First-principles data

PBE0-D3(BJ)//ωB97X-D3(BJ) predicts that the gas-phase ion-pair formation e⁻ + V(NEtMe)4 → V(NEtMe)3⁻ + NEtMe⁺ (rearranged) + e⁻ (remark: not checked against measurements) has a thermochemical threshold energy at 0 K of 7.42 eV.
r2SCAN-D4//ωB97X-D3(BJ) predicts that the gas-phase ion-pair formation e⁻ + c-C5H10 → C5H9⁺ (SMILES [CH]1CCCC1) + H⁻ + e⁻ (parent molecule: cyclopentane) (remark: not checked against measurements) has a thermochemical threshold energy at 0 K of 10.30 eV.
CCSD(T)//ωB97X-D3(BJ) predicts that the gas-phase ion-pair formation e⁻ + AgMe → Ag⁺ + CH3⁻ + e⁻ (remark: not checked against measurements) has a thermochemical threshold energy at 0 K of 9.36 eV.
r2SCAN-D4//ωB97X-D3(BJ) gives the Cl⁻ + GeCl(OH)2⁺ ion-pair channel of gas-phase GeCl2(OH)2 under electron impact (remark: not checked against measurements) a thermochemical threshold energy at 0 K of 8.42 eV.
CCSD(T)//ωB97X-D3(BJ) gives the H⁻ + CF3⁺ ion-pair channel of gas-phase CHF3 under electron impact (remark: not checked against measurements) a thermochemical threshold energy at 0 K of 12.85 eV.
CCSD(T)//ωB97X-D3(BJ) predicts that the gas-phase dissociative electron attachment e⁻ + BMe2(OSiH3) → BMe(OSiH3)⁻ (rearranged) + CH3 (remark: not checked against measurements) has a thermochemical threshold energy at 0 K of 2.50 eV.
B2GP-PLYP-D3(BJ)//ωB97X-D3(BJ) predicts that formation of the CH2CHCF2CF2⁺ fragment ion via e⁻ + C2F5CH=CH2 → CH2CHCF2CF2⁺ + F + 2e⁻ in the gas phase (parent molecule: 3,3,4,4,4-pentafluoro-1-butene) (remark: this method's mean absolute error is over its lab check's limit) has a thermochemical threshold energy at 0 K of 13.60 eV.
B2GP-PLYP-D3(BJ)//ωB97X-D3(BJ) predicts that the gas-phase dissociative electron attachment e⁻ + InMe2(NC4H8) → InMe(NC4H8) + CH3⁻ (ligand: pyrrolidino) (remark: not checked against measurements) has a thermochemical threshold energy at 0 K of 2.71 eV.
PBE0-D3(BJ)//ωB97X-D3(BJ) gives the gas-phase dissociative electron attachment e⁻ + Cu(allyl) → Cu⁻ + allyl (remark: not checked against measurements) a thermochemical threshold energy at 0 K of 0.58 eV.
ωB97M-V//ωB97X-D3(BJ) predicts that the reaction ZrCl4(NH3)(g) + e⁻ → ZrCl4⁻(g) + NH3⁺(g) + e⁻ (remark: not checked against measurements) has a thermochemical threshold energy at 0 K of 9.38 eV.
ωB97M-V//ωB97X-D3(BJ) gives gas-phase negative ion formation via e⁻ + RuF(CO)2 → Ru(CO)2 + F⁻ (remark: not checked against measurements) a thermochemical threshold energy at 0 K of 1.52 eV.
PBE0-D3(BJ)//ωB97X-D3(BJ) gives the Cu⁻ + H channel of DEA to gaseous CuH (remark: not checked against measurements) a thermochemical threshold energy at 0 K of 1.46 eV.
r2SCAN-D4//ωB97X-D3(BJ) gives the gas-phase dissociative electron attachment e⁻ + AlMe(NH2)2 → Al(NH2)2⁻ + CH3 (remark: not checked against measurements) a thermochemical threshold energy at 0 K of 2.47 eV.
r2SCAN-D4//ωB97X-D3(BJ) gives the gas-phase dissociative electron attachment e⁻ + AsCl2(OtBu) → AsCl2⁻ + OtBu (remark: not checked against measurements; a ground state's spin is unsure) a thermochemical threshold energy at 0 K of 1.33 eV.
CCSD(T)//ωB97X-D3(BJ) gives the gas-phase dissociative electron attachment e⁻ + TeMe(CF3) → Te(CF3) + CH3⁻ (remark: not checked against measurements) a thermochemical threshold energy at 0 K of 2.27 eV.
CCSD(T)//ωB97X-D3(BJ) predicts that the gas-phase electron-impact dissociative ionization e + HSCH2CH2SH → CH2SH⁺ + CH2SH + 2e (parent molecule: 1,2-ethanedithiol) (remark: not checked against measurements) has a thermochemical threshold energy at 0 K of 10.81 eV.